First-principles data

Crystal	Space group	measured	Functional	Result
SnSO₄	Pnma, No. 62	density = 4.15 g/cm³	hybrid DFT (HSE06)	computed minimum direct band gap 5.60 eV; computed energy gap including spin-orbit interaction 5.56 eV; volumetric mass density 3.63 g/cm³; decomposition energy (negative if stable) 10 meV atom⁻¹
Ca₅Pb₃	P6₃/mcm, No. 193	-	r2SCAN+rVV10	mean atomic volume 32.6 A^3/atom